Simulation summary

At the r2SCAN+rVV10 level, aluminum-doped wurtzite Zn0.67Mg0.33O (4.17% of the cation sites) with 2.08% compensating cation vacancies (relaxed lattice parameters and positions (zero stress), one Zn29Mg16Al2O48 SQS, no configurational averaging) shows a Q_Bader(Mg), mean of 1.74 e.